We ran DFT-r2SCAN on an O atom (of a hydroxyl; neighbours In at 2.24 Å (which has 6 O), In at 2.25 Å (6 O), In at 2.26 Å (5 O); H at 0.976 Å; 0.98 Å from the defect) at interstitial H (charge -1; as a hydroxyl; nearest metals In at 2.7 Å, In at 2.8 Å, In at 2.8 Å, Ga at 2.8 Å and Ga at 2.9 Å) in low-density amorphous structure of InGaZnO₄ at 4.75 grams per cubic centimetre (remark: such values missed their lab check; a learned potential made the glass; it may ionize in a larger cell; metals trap two of the electrons, and in HSE06 such forms are almost never as stable as charge +1; includes a lasting rearrangement of the glass) and found that its quadrupole coupling C_Q of ¹⁷O is -5.59 MHz and its field-gradient asymmetry η is 0.42. When an O atom (bonded to 1 In, 1 Ga and 2 Zn at 1.86 to 2.24 Å) in amorphous In-Ga-Zn oxide (In:Ga:Zn = 4:2:3) (defect-free, quenched sample 2) is calculated with HSE06 on r2SCAN geometries (remark: such values missed their lab check; a learned potential made the glass), the quadrupole coupling C_Q of ¹⁷O is 3.80 MHz. When an O atom (bonded to 1 In, 1 Ga and 1 Zn at 1.84 to 2.06 Å) in amorphous In-Ga-Zn oxide (In:Ga:Zn = 2:1:1) (defect-free, quenched sample 7) is calculated with LAK on r2SCAN geometries (remark: such values missed their lab check; a learned potential made the glass), the quadrupole coupling C_Q of ¹⁷O is 5.61 MHz. We ran LAK on r2SCAN geometries on an O atom (bonded to 1 In, 1 Ga and 1 Zn; 2.97 Å from the defect) at interstitial H (charge -1; as H on metal; nearest metals In at 1.8 Å, In at 1.9 Å, Zn at 2.2 Å, Zn at 2.9 Å and Zn at 3.2 Å) in amorphous In-Ga-Zn oxide (In:Ga:Zn = 1:1:2) (remark: such values missed their lab check; a learned potential made the glass; usually not the lowest form at this charge; includes a lasting rearrangement of the glass; the sign means little, as η is near 1) and found that its quadrupole coupling C_Q of ¹⁷O is 3.32 MHz.